Computed values

Q: What does r2SCAN ΔSCF give for low-density non-crystalline InGaZnO$_4$ (mass density 4.75 g/cm³) (defect-free, quenched sample 3) (remark: such values missed their lab check; a learned potential made the glass)?
A: The shift of the mean ΔBE (O 1s − In 3d) from its value in crystalline In$_2$O$_3$ is 0.16 eV, the change in the mean core-level separation E$_b$(O 1s) − E$_b$(Ga 2p) compared with the β-Ga$_2$O$_3$ crystal is -0.29 eV and the shift of the mean ΔBE (O 1s − Zn 2p) from its value in crystalline ZnO is -0.39 eV.

Task: estimate the LAK ΔSCF on r2SCAN geometries result for amorphous In-Ga-Zn oxide (In:Ga:Zn = 3:1:1) (defect-free, quenched sample 1) (remark: such values missed their lab check; a learned potential made the glass).
Answer: shift of the mean ΔBE (O 1s − In 3d) from its value in crystalline In$_2$O$_3$ -0.03 eV, change in the mean core-level separation E$_b$(O 1s) − E$_b$(Ga 2p) compared with the β-Ga$_2$O$_3$ crystal -0.36 eV and shift of the mean ΔBE (O 1s − Zn 2p) from its value in crystalline ZnO -0.33 eV

Task: estimate the LAK ΔSCF on r2SCAN geometries result for amorphous In2O3 (defect-free, quenched sample 1) (remark: such values missed their lab check; a learned potential made the glass).
Answer: shift of the mean ΔBE (O 1s − In 3d) from its value in crystalline In$_2$O$_3$ -0.14 eV

Task: estimate the HSE06 ΔSCF on r2SCAN geometries result for amorphous In-Ga-Zn-O (In:Ga:Zn = 4:2:3) (defect-free, quenched sample 3) (remark: such values missed their lab check; a learned potential made the glass).
Answer: shift of the mean ΔBE (O 1s − In 3d) from its value in crystalline In$_2$O$_3$ 0.14 eV, change in the mean core-level separation E$_b$(O 1s) − E$_b$(Ga 2p) compared with the β-Ga$_2$O$_3$ crystal -0.21 eV and shift of the mean ΔBE (O 1s − Zn 2p) from its value in crystalline ZnO -0.17 eV

Task: estimate the LAK ΔSCF on r2SCAN geometries result for non-crystalline In-Ga oxide of metal composition In:Ga = 3:1 (defect-free) (remark: such values missed their lab check; a learned potential made the glass).
Answer: change in the mean binding-energy difference O 1s less In 3d (relative to crystalline In2O3, highest of 4 quenched samples) 0.01 eV and 1σ dispersion over 4 quenched configurations of the change in the site-averaged BE difference, O 1s minus In 3d 0.05 eV

Task: estimate the HSE06 ΔSCF on r2SCAN geometries result for amorphous In-Ga-Zn-O (In:Ga:Zn = 5:1:3) (defect-free, quenched sample 1) (remark: such values missed their lab check; a learned potential made the glass).
Answer: shift of the mean ΔBE (O 1s − In 3d) from its value in crystalline In$_2$O$_3$ -0.09 eV, change in the mean core-level separation E$_b$(O 1s) − E$_b$(Ga 2p) compared with the β-Ga$_2$O$_3$ crystal -0.62 eV and shift of the mean ΔBE (O 1s − Zn 2p) from its value in crystalline ZnO -0.51 eV